fluorine incorporated in place of oxygen in the amorphous InGaZnO₄ network, at an O site originally bonded to Ga at 1.82 Å, In at 2.10 Å, In at 2.11 Å by HISS (remark: a learned potential made the glass; not checked against measurements; one site in one model) -> ΔE_rxn of O vacancy filling (½F₂ reference, charge 0 → +1, E_F = E_C, negative when favored) -4.71 eV, ΔE_rxn of O vacancy filling (½F₂ reference, charge +2 → +1, E_F = E_C, negative when favored) -5.74 eV